* Zn₂NiAl₂F₁₄ (space group No. 147): r2SCAN+rVV10 calculated density 3.62 g/cc, E_hull (compound itself excluded from the hull) 116 meV atom⁻¹, cohesive energy per atom 4.30 eV/atom